rev-vdW-DF2 run on the reaction MoCp2Cl2* → MoCp2Cl* + Cl* on Mo(110) precovered with 1.7 (Cp) per nm², 1.75 nm² cell (remark: this method missed its lab check on clean surfaces' barriers; the path may rise further; any barrier to entering the layer is left out; only an estimate, as no saddle converged; further bonds break past the saddle) finished: E_a,app (from the gas-phase reactant) = -2.14 eV
optB88-vdW//rev-vdW-DF2 run on reaction N2H4* → 2 NH2* on Ru(10-15) precovered with 2.4 Me-amd per nm², 1.69 nm² cell, Me-amd: N,N'-dimethylacetamidinate (remark: the same calculation in rev-vdW-DF2 missed its lab check on clean surfaces' barriers; any barrier to entering the layer is left out) finished: E_a,app (from the gas-phase reactant) = -1.15 eV
r²SCAN+rVV10//rev-vdW-DF2 run on H abstraction from the hfac ligand, Rh(hfac)(CO)2* → Rh(CF3C(O)CC(CF3)O)(CO)2* + H*, on Al-covered Rh(211) (5.6 nm⁻²), 1.78 nm² cell, hfac: hexafluoroacetylacetonate (remark: the same calculation in rev-vdW-DF2 missed its lab check on clean surfaces' barriers; the barrier may be too low, as DFT didn't follow the whole path; the slab's lower magnetic state isn't used) finished: E_a,app (from the gas-phase reactant) = -3.99 eV